DFT results

Formula & Symmetry & System & Functional & Remark & Result \\
\hline
Zr6AlGe & P4/mbm & - & DFT (r2SCAN) & - & density ρ 6.31 g/cm³; signed distance to the hull of all other phases (positive above) 96 meV atom⁻¹; cohesive energy (E$_{coh}$) 5.56 eV per atom; electronic density of states at the Fermi level N(E$_{F}$) 0.80 per eV per atom \\
PtCuGe$_{2}$ & Pnnm & - & r²SCAN+rVV10 & - & E$_{form}$ -0.22 eV per atom \\
Mn$_{3}$WO$_{6}$ & R$\bar{3}$ & - & LDA+U & with a gain too small to trust & spin-spiral rotation angle per unit length (generalized Bloch theorem) 171 ° per nm \\
Mn$_{4}$OsIr$_{2}$Ga & P4/mmm & - & DFT (r2SCAN) & - & bulk modulus B$_{0}$ 185 GPa \\
HfMnAs & Pnma & - & DFT (r2SCAN) & - & bulk modulus B$_{0}$ 133 GPa \\
rhombohedral KTi(CN2)2 & No. 166 & double counting: fixed, bands: r2scan, kelvin: 600 & r²SCAN+DMFT at 600 K with a fixed double counting, paramagnetic & - & maximum single-axis long-lived local moment of the paramagnetic phase from DMFT 0.95 μ_B; maximum instantaneous local moment along a single axis (DMFT) 1.45 μ_B \\
MgHfS$_{2}$ & P6$_{3}$/mmc & - & HSE06 with spin-orbit coupling & - & calculated VBM–CBM gap 0.72 eV \\
Mn$_{3}$HTe$_{2}$Br & P222$_{1}$ & - & hybrid DFT (HSE06) & - & mean AM spin splitting at the HSE06 level 0.228 eV \\
WRu$_{3}$ & P$\bar{6}$m2 & - & the RPA on the bulk modulus (on r²SCAN's orbitals) & - & random phase approximation (RPA) bulk modulus B 316 GPa \\
Sr3Nb2As4 & P2 & - & DFT (r2SCAN) & - & largest atom-resolved magnetic moment 0.29 μ_B; saturation magnetisation μ_0M_s 0.01 T; modulus of the electron spin polarization P(E$_{F}$) 10 %; energy of the lowest non-ferromagnetic order relative to the ferromagnetic state -9 meV per magnetic atom \\
WMnB & Fmmm & (101) surface & DFT (r2SCAN) & - & surface energy 2.75 J/m² \\
NbCrPt$_{5}$ & Amm2 & - & DFT (r2SCAN) & - & density ρ 17.44 g/cm³; signed distance to the hull of all other phases (positive above) 29 meV atom⁻¹; cohesive energy (E$_{coh}$) 6.04 eV per atom; electronic density of states at the Fermi level N(E$_{F}$) 0.59 per eV per atom \\
YFeSi & Pnma & - & DFT (r2SCAN) & - & bulk modulus B$_{0}$ 93 GPa \\
Cs4MnW4Tc3O18F6 & P1 & - & r²SCAN+U & the magnetic order is undecided & magnetic moment 0.28 μB per atom \\
CaCo$_{3}$Fe$_{8}$O$_{16}$ & R3m & - & r²SCAN+U & - & density ρ 4.89 g/cm³; signed distance to the hull of all other phases (positive above) 36 meV atom⁻¹ \\
Co$_{6}$Rh$_{4}$Pd$_{9}$Sn & P4/mmm & double counting: fixed, bands: r2scan, kelvin: 600 & r²SCAN+DMFT at 600 K with a fixed double counting, paramagnetic & - & DMFT bandgap E$_{g}$ in the PM phase 0.0 eV; maximum single-axis long-lived local moment of the paramagnetic phase from DMFT 1.14 μ_B; maximum instantaneous local moment along a single axis (DMFT) 1.71 μ_B \\